Simulation summary

crystal & space group & functional & r2SCAN high-frequency relative permittivity & measured \\
\hline
LiAuF4 & P42/m & r2SCAN meta-GGA & 2.40 & - \\
Ba$_2$BiTaO$_6$ (barium bismuth tantalum oxide) & R$\bar{3}$ & r2SCAN meta-GGA & 5.14 & - \\
NaLiTa$_2$N$_4$ (sodium lithium tantalum nitride) & R$\bar{3}$m & r2SCAN meta-GGA & 8.10 & - \\
Cs$_2$N$_3$Cl & I4/mmm & r2SCAN meta-GGA & 2.56 & - \\
Cs$_3$NbO$_8$ & I$\bar{4}$2m & r2SCAN meta-GGA & 2.81 & - \\
LiRaBr$_3$ (lithium radium bromide) & Pm$\bar{3}$m & r2SCAN meta-GGA & 3.58 & - \\
Rb$_2$NO$_2$I & Cm & r2SCAN meta-GGA & 2.42 & - \\
AcBr$_2$Cl & Cmcm & r2SCAN meta-GGA & 3.61 & - \\
Cs$_2$CuScI$_6$ (cesium copper scandium iodide) & Fm$\bar{3}$m & r2SCAN meta-GGA & 5.02 & - \\
double perovskite strontium magnesium molybdate & I4/m & r2SCAN meta-GGA & 4.36 & - \\
ZnHf(CN2)3 & P-6c2 & r2SCAN meta-GGA & 4.21 & - \\
cubic copper(I) telluride & - & r2SCAN meta-GGA & 20.09 & Cu2Te (hexagonal, P6/mmm): electronic permittivity = 17 \\
Na$_5$BiO$_5$ (sodium bismuth oxide) & C2/m & r2SCAN meta-GGA & 3.50 & - \\
Sr$_2$AsCl & R$\bar{3}$m & r2SCAN meta-GGA & 5.02 & - \\
Cs2TeSeS & Cc, No. 9 & r2SCAN meta-GGA & 5.24 & - \\
cesium silver bismuth chloride double perovskite & Fm$\bar{3}$m & r2SCAN meta-GGA & 3.78 & - \\
Hg3SbS4Cl & P63mc & r2SCAN meta-GGA & 6.97 & - \\
Li$_4$MgP$_2$ (lithium magnesium phosphide) & R3m & r2SCAN meta-GGA & 6.63 & - \\
Sr2MgO2Cl2 & I4/mmm & r2SCAN meta-GGA & 3.27 & - \\
Sr2HgS3 & C2/m & r2SCAN meta-GGA & 4.26 & - \\
LiBiO$_2$ (lithium bismuth oxide) & Pccm & r2SCAN meta-GGA & 4.87 & - \\
Cd$_2$PI & I$\bar{4}$2d & r2SCAN meta-GGA & 6.26 & - \\
Lu$_3$GaO$_6$ (lutetium gallium oxide) & Cmc2$_1$ & r2SCAN meta-GGA & 3.95 & - \\
Cs2CaF4 & I4/mmm & r2SCAN meta-GGA & 2.24 & - \\
Mg9Se8I2 & P-3m1 & r2SCAN meta-GGA & 5.44 & - \\
Li$_7$BiO$_6$ (lithium bismuth oxide) & R3 & r2SCAN meta-GGA & 3.36 & - \\
Ge2C & P42/ncm & r2SCAN meta-GGA & 10.47 & - \\
chalcopyrite-type CuPN$_2$ & - & r2SCAN meta-GGA & 6.07 & - \\
cadmium metaarsenate & P$\bar{3}$1m & r2SCAN meta-GGA & 3.77 & - \\
CdInGaTe$_4$ (cadmium indium gallium telluride) & I$\bar{4}$ & r2SCAN meta-GGA & 8.81 & - \\
MgTeO$_4$ & P2/c & r2SCAN meta-GGA & 3.53 & - \\
beryllium titanate & R3c & r2SCAN meta-GGA & 5.51 & - \\